Calculated properties

* SrInCuS2Se in Cmcm: AK13 harmonic mean of the directional hole effective masses 1.603 m_e
* BaMoPO6 in P-31c: DFT (r2SCAN) harmonic mean of the directional hole effective masses 2.606 m_e, maximum site-projected spin moment 0.838 μ_B
* BePb3S4 in I-42m: mTASK harmonic mean of the directional hole effective masses 0.495 m_e
* SrNiTeO6 in P312: DFT-PBEsol harmonic mean of the directional hole effective masses 3.220 m_e, VRH shear modulus G 50.49 GPa, polycrystalline Young's modulus (Hill) 130.9 GPa, elastic constant C11 223.9 GPa, elastic constant C12 96.69 GPa
* MgCd3Te4 in I-42m, +1.5% biaxial strain in the (110) plane, other dimensions held: DFT-PBEsol harmonic mean of the directional hole effective masses 0.213 m_e, E_strain 3.752 meV per atom, direction-averaged in-plane stress σ_ip (positive for tension) 1.278 GPa
* CaAl2As2 in R-3m: r2SCAN-L harmonic mean of the directional hole effective masses 0.204 m_e
* CuTeAsSe in R3m: DFT (r2SCAN) harmonic mean of the directional hole effective masses 0.386 m_e
* B5P2AsSb2 in R3m, R3m order with 12% unlike pairs: DFT-PBEsol (remark: doubtful: the gap is so narrow that the bands may be inverted) harmonic mean of the directional hole effective masses 0.261 m_e
* Ca3WO6 in P21/c, +1% biaxial strain in the (100) plane: DFT-PBEsol (remark: doubtful) harmonic mean of the directional hole effective masses 4.090 m_e
* P2Se3 in P-3m1: HSE06+D3(BJ) (remark: doubtful) harmonic mean of the directional hole effective masses 0.271 m_e
* NaBa2Sr2B3N6 in Fmmm: DFT (r2SCAN) harmonic mean of the directional hole effective masses 0.808 m_e
* C7H4Br2Se in P21/m: r2SCAN+rVV10 (remark: doubtful) harmonic mean of the directional hole effective masses 2.910 m_e
* ScGaF6 in R-3: DFT-PBEsol (remark: doubtful: two programs disagree under PBEsol) harmonic mean of the directional hole effective masses 5.263 m_e
* N in P-1: GAM (remark: doubtful) harmonic mean of the directional hole effective masses 5.148 m_e
* CsBe4As3 in P4/mmm, +1.5% uniaxial strain along [001]: DFT-PBEsol harmonic mean of the directional hole effective masses 0.247 m_e, E_strain 0.846 meV per atom, σ (uniaxial, tension positive) 1.008 GPa
* CuZn2AlTe4 in Ama2: DFT-PBEsol harmonic mean of the directional hole effective masses 0.207 m_e, ΔE vs. I-42m order 12.03 meV per atom
* C2H8MnN2O4Te2 in P21/c, at 8 GPa: HLE16 (remark: doubtful) harmonic mean of the directional hole effective masses 0.872 m_e
* C10H8ClNO2S in P-1: DFT (LDA) (remark: doubtful) harmonic mean of the directional hole effective masses 5.618 m_e
* C3H12AlN in R3m, on the lattice of C3H12GaN: rVV10 (remark: doubtful) harmonic mean of the directional hole effective masses 3.090 m_e
* NbIrPb in F-43m: DFT (LDA) (remark: doubtful) harmonic mean of the directional hole effective masses 0.693 m_e
* Zn2As2O7 in P-1: DFT (r2SCAN) harmonic mean of the directional hole effective masses 2.091 m_e, median optical excitation energy 10.00 eV
* Fe2I5Br in Cm: r2SCAN+rVV10 (remark: doubtful) harmonic mean of the directional hole effective masses 0.614 m_e
* M-GdNbO4, +2% uniaxial strain along [010], other dimensions held: DFT-PBEsol harmonic mean of the directional hole effective masses 1.601 m_e, maximum site-projected spin moment 6.876 μ_B, E_strain 3.228 meV per atom, σ (uniaxial, tension positive) 4.047 GPa
* C16H10ZnN4O2 in P-1, at 6 GPa: r2SCAN+D3(BJ) (remark: doubtful: the cell isn't fully relaxed) harmonic mean of the directional hole effective masses 1.500 m_e
* CuNiSbS3 in P212121, +1% biaxial strain in the (001) plane: DFT (r2SCAN) harmonic mean of the directional hole effective masses 0.939 m_e, E_strain 0.925 meV per atom, direction-averaged in-plane stress σ_ip (positive for tension) 0.905 GPa
* C5H5ClIAs in P21/m, at 1 GPa: PBEsol+D3(BJ) (remark: doubtful) harmonic mean of the directional hole effective masses 2.709 m_e
* Ba2ZnTeO6 in R-3m: DFT-PBEsol (remark: doubtful) harmonic mean of the directional hole effective masses 1.722 m_e
* Ba5N2SeS in Cm: HLE17 (remark: doubtful) harmonic mean of the directional hole effective masses 2.318 m_e
* C7H4BrNS in P21: DFT (LDA) (remark: doubtful) harmonic mean of the directional hole effective masses 4.422 m_e
* CuZnHgBSe4 in I-4, +0.5% uniaxial strain along [100]: DFT-PBEsol (remark: doubtful: the gap is so narrow that the bands may be inverted) harmonic mean of the directional hole effective masses 0.181 m_e
* alpha-NiMoO4: DFT-PBEsol (remark: doubtful) harmonic mean of the directional hole effective masses 3.465 m_e
* defect chalcopyrite HgGa2Se4, +3% uniaxial strain along [001]: DFT (r2SCAN) harmonic mean of the directional hole effective masses 0.294 m_e, E_strain 2.261 meV per atom, σ (uniaxial, tension positive) 0.990 GPa